r2SCAN+D3(BJ)-ATM run on A15-type V3Ge finished: average DOS within approximately ±0.4 eV of the Fermi level = 1.188 states/eV per atom
PBE run on NiO (Fm-3m), (001) surface, 12.3 Å film (remark: doubtful) finished: work function = 4.4 eV [experimental value: NiO (Fm-3m): work function = 6.3 eV (photoemission spectroscopy)]
HSE06@PBE run on SnGeSTe (11-20) (R3m), film thickness 6.2 Å finished: electron affinity = 3.9 eV
PET-OMat-S (machine-learned potential) run on NbMoCN (P3m1), Nb_Mo⁰ center, 36-atom simulation cell, with respect to the elemental phases finished: formation enthalpy = -0.7 eV
HSE06 run on ScAlN2 (11-20) (P3m1), film thickness 5.0 Å finished: calculated bandgap = 2.7 eV
PBEsol run on KBiF6 (P4_2/mcm) finished: a = 5.390 angstrom, unit cell dimension c = 9.831 angstrom, mass per unit volume = 4.211 g cm⁻³, nearest-neighbor distance averaged over all atoms = 2.085 angstrom, mean nearest-neighbour (NN) distance of bismuth for a coordination number of 6 = 2.013 angstrom
vdW-DF-cx run on B2 Cu1 Ir2 Pd1 (Cc), neutral Cu on the B site (next to 1 Cu, 4 Ir and 2 Pd), 24-atom supercell, elemental reference states (remark: doubtful: it includes the strain energy of another functional's geometry) finished: formation enthalpy = 3.4 eV
PBE run on TaSiC2 (P3m1), V_Si⁰ center (site 4 of 4), calculated in a cell of 48 atoms finished: average DOS within approximately ±0.4 eV of the Fermi level = 0.323 states/eV per atom
rev-vdW-DF2 run on graphite (C) (P6_3/mmc), nanosheet, number of layers: 3 finished: nearest-neighbor distance averaged over all atoms = 1.423 angstrom, geometric thickness (center to center of the outermost atoms) = 6.685 angstrom, mean interlayer distance = 3.342 angstrom
vdW-DF-C09 run on TaTiO4 (010) (Cmmm), film thickness 10.2 Å (remark: doubtful: it includes the strain energy of another functional's geometry) finished: surface energy σ = 0.9 J/m²
PBE+D3(BJ) run on Bi2Pd (I4/mmm), biaxially strained by -1.2% in the (001) plane finished: average DOS within approximately ±0.4 eV of the Fermi level = 0.390 states/eV per atom
PBE run on Ag6ZnIn (P4/mmm) finished: average DOS within approximately ±0.4 eV of the Fermi level = 0.306 states/eV per atom
LDA run on AuCuSn2 (010) (Pnnm), film thickness 7.2 Å finished: surface energy σ = 0.9 J/m²
mBJ run on In5Al3P7As (Cm), Pb_In center (site 1 of 4), 20% Pb doping (remark: doubtful: the moment doesn't fit the electron count, so bands are partly filled on this k-mesh) finished: net spin magnetization integrated over the cell = 0.500 μB, maximum spin magnetic moment on a single atom = 0.061 μB
r2SCAN run on W3MoS4Te4 (Pm) (remark: doubtful) finished: average DOS within approximately ±0.4 eV of the Fermi level = 0.244 states/eV per atom
PBE+SOC run on fcc Pd finished: average DOS within approximately ±0.2 eV of the Fermi level = 2.174 states/eV per atom, Fermi velocity averaged over the Fermi surface = 2.732 10⁵ m/s
rev-vdW-DF2 run on TiCrCl6 (C2) finished: V/N = 23 A^3/atom
PBEsol run on HgS (P6_3mc), Bi_S center (site 1 of 2), doped at 1 in 16, biaxially strained by +0.75% in the (0001) plane finished: a = 4.196 angstrom, unit cell dimension c = 13.79 angstrom, mean distance between the dopant and its 4 nearest neighbours = 2.782 angstrom, per-atom volume change ΔV/V0 = 2.089 %
PBEsol run on RuCuAl2 (Cmmm), neutral Al-on-Ru antisite (next to 8 Al, 3 Cu and 3 Ru), 32-atom cell finished: average DOS within approximately ±0.4 eV of the Fermi level = 0.302 states/eV per atom
PBEsol run on TiGeO4 (Imm2), (100) surface, 5.6 Å film finished: electron affinity = 4.1 eV
LDA run on Ge3Hf2SiN8 (C2) finished: V/N = 11 A^3/atom
PBE run on RhCo2 (P-3m1), (10-10) surface, 4.5 Å film finished: surface energy σ = 2.2 J/m²
LDA run on CdI2-type PtO2, nanosheet, thickness 1 layer finished: electron affinity = 5.5 eV
rVV10 run on CrSiTe3 (R-3), sheet, 3 layers finished: maximum spin magnetic moment on a single atom = 3.004 μB
PBEsol run on CGe2Si5 (R3m), Ga substituting for Ge (site 2 of 2), 1 in 8 finished: average DOS within approximately ±0.4 eV of the Fermi level = 0.136 states/eV per atom
PW91 run on Ru2CoCu (110) (Pmmm), film thickness 4.2 Å (remark: doubtful) finished: calculated bandgap = 0.0 eV
LDA run on Al6As4SbP (C222) finished: enthalpy of formation = -0.5 eV/atom
LDA run on Te (111) (Pm-3m), film thickness 3.6 Å finished: work function = 4.2 eV [experimental value: Te (P3121): work function = 4.7 eV (contact potential)]
PBEsol run on SnSi2O6 (C2), In_Sn center, 1/4 substitution finished: substitutional energy = 2.4 eV
PBE run on Al2Ga3P5 (100) (I-4m2), film thickness 3.9 Å finished: nearest-neighbor distance averaged over all atoms = 2.307 angstrom, extent of the slab's atomic coordinates along the surface normal = 2.874 angstrom, shortest nearest-neighbor distance = 2.299 angstrom
PBEsol run on 2H-SiC, Si_C⁰ center, calculated in a cell of 48 atoms finished: avg. 1NN radial relaxation around the defect (+ outward, − inward) = 0.264 angstrom, maximum host-atom displacement = 0.270 angstrom
PBE run on Ni (Fm-3m), (001) surface, 8.8 Å film finished: surface energy σ = 2.2 J/m² [experimental value: Ni (Fm-3m): mean surface energy = 2.28 J/m²]